Q: What does the study of a magnetic slab (r²SCAN) give for MnFeSi (P3m1)?
A: The calculated insulating-spin-channel gap at the slab surface is 0.00 eV.

Q: What does the study of a magnetic slab (r²SCAN) give for Mn2VGe (Fm-3m)?
A: The calculated insulating-spin-channel gap at the slab surface is 0.00 eV.